Simulation summary

At the HSE06 level, the (10-10) facet of hexagonal niobium metal (Nb) [P63/mmc] (4.7 Å thick layer) shows a calculated band gap of 0.00 eV. In experiments on bulk Nb (Im-3m), the band gap is 0 eV (a metal, no gap).
According to HSE06, cubic Zr3TiNi4Ge4 [P-43m] has a calculated band gap of 0.82 eV.
According to PBEsol, the (010) facet of monoclinic CsAuClF2 [C2/m] (9.8 Å thick layer) has a calculated band gap of 1.07 eV.
According to HSE06, tetragonal ordered Pt3Si0.75Ge0.25 [P-42m] has a calculated band gap of 0.00 eV.
At the SG4 level, the (10-10) facet of hexagonal ScAu5 [P-62m] (13.0 Å thick layer) shows a calculated band gap of 0.00 eV.
According to HSE06, cubic YW4Cu3O12 [Im-3] has a calculated band gap of 0.00 eV.
At the r²SCAN level, the (010) facet of monoclinic La2NiAgZn [P21/m] (9.0 Å thick layer) shows a calculated band gap of 0.00 eV.
According to PBEsol, the (101) facet of tetragonal Ta3Nb2Au [P4/mmm] (12.6 Å thick layer) has a calculated band gap of 0.00 eV.
At the HSE06 level, the (110) facet of tetragonal Ta5W4Al [P4/mmm] (9.2 Å thick layer) shows a calculated band gap of 0.00 eV.
According to PBEsol+DMFT, rhombohedral VP2S6 [R3] has a calculated band gap of 0.00 eV.
At the HSE06 level, orthorhombic lead(IV) oxide (PbO2) [Pnma] (remark: doubtful) shows a calculated band gap of 0.48 eV. In the lab, PbO2 (β, P42/mnm) shows an optical gap of 1.7 eV.
According to HSE06, Zr8CN2 [C2/m] has a calculated band gap of 0.00 eV.
At the HSE06 level, Ca2H3F [Pmc21] shows a calculated band gap of 4.88 eV.
At the HSE03 level, the (11-20) surface of Al5P2Sb3 [R3m] (4.2 Å film) shows a calculated band gap of 2.25 eV.
According to PBEsol+DMFT, the (100) facet of orthorhombic CoPd5 [Cmmm] (3.8 Å thick layer) has a calculated band gap of 0.00 eV.
At the HSE06 level, orthorhombic cobalt phosphosulphide (CoPS) [Pca21] shows a calculated band gap of 2.12 eV. Measurements on CoPS (pyrite-type derivative, tetragonal) find a band gap of 0.4 eV (298 K).
At the GLLB-SC level, LiH2N [C2/c] shows a calculated band gap of 5.56 eV.
According to HSE12s+SOC, the (100) facet of tetragonal BaScAu [P4/nmm] (14.5 Å thick layer) has a calculated band gap of 0.00 eV.
At the LDA level, the (11-20) surface of CuPt-ordered InGaSb2 [R3m] (6.7 Å film) (remark: doubtful: the gap is so narrow that the bands may be crossed or inverted) shows a calculated band gap of 0.13 eV. As measured, bulk Ga0.5In0.5Sb (alloy, F-43m) has a band gap of 0.34 eV.
At the HSE06 level, a (110)-cut slab of Pt3Ag7 (≈9-Å-thick layer, film plane {111} in the underlying cubic frame, outermost Ag exchanged for Au) shows a calculated band gap of 0.00 eV.
At the PBEsol level, the (100) facet of tetragonal CuIn [I4/m] (9.4 Å thick layer) shows a calculated band gap of 0.00 eV.
According to HSE06, tetragonal Y5RuIr4 [P4/mmm] has a calculated band gap of 0.00 eV.
According to TM, YSc2Hf3C5N [P1] has a calculated band gap of 0.00 eV.
At the HSE06 level, rhombohedral Ti2InS [R3m] shows a calculated band gap of 0.00 eV.
According to HSE06+D3, trigonal Li2PdBr6 [P-31m] has a calculated band gap of 2.18 eV.
According to r²SCAN+rVV10, the (001) facet of tetragonal La5PSe4 [I4/mmm] (15.0 Å thick layer) has a calculated band gap of 0.00 eV.
According to r²SCAN, the (10-10) facet of α-gallium trifluoride (4.3 Å thick layer) (remark: doubtful: the cells may differ in a second way, such as a distortion that only some of them made, so their differences needn't come from the stated change) has a calculated band gap of 5.73 eV. When bulk GaF3 (R-3c) is measured, the band gap is 9.8 eV.
At the HSE06 level, the (100) surface of Ir8Pt [I4/mmm] (16.3 Å film) shows a calculated band gap of 0.00 eV.
According to PBEsol, the (100) facet of orthorhombic BeHg2Te3 [Cmc21] (19.6 Å thick layer) has a calculated band gap of 0.90 eV.
According to PBEsol, monoclinic Pd4Au4Bi [C2/m] has a calculated band gap of 0.00 eV.
At the HISS+SOC level, the (110) facet of cubic barium difluoride [Fm-3m] (8.7 Å thick layer) shows a calculated band gap of 8.21 eV. Measurements on bulk BaF2 (Fm-3m) find a band gap of 10.6 eV.
At the HSE06 level, tetragonal Ca4SnO5 [I4] shows a calculated band gap of 2.86 eV.